Computed values

Task: estimate the HSE06 with spin–orbit coupling result for electron transport in SrBiF₇ in P2₁/m.
Answer: S at carrier concentration 1e+18 cm⁻³ and T = 900 K -628 μV/K, S at carrier concentration 1e+19 cm⁻³ and T = 900 K -430 μV/K, S at carrier concentration 1e+20 cm⁻³ and T = 900 K -238 μV/K and S at carrier concentration 1e+21 cm⁻³ and T = 900 K -78 μV/K

Q: What does r²SCAN with spin–orbit coupling give for electron transport in CuAu-ordered In₀.₅Ga₀.₅P in P4̄m2?
A: The S at carrier concentration 1e+18 cm⁻³ and T = 900 K is -493 μV/K, the S at carrier concentration 1e+19 cm⁻³ and T = 900 K is -311 μV/K and the S at carrier concentration 1e+20 cm⁻³ and T = 900 K is -177 μV/K.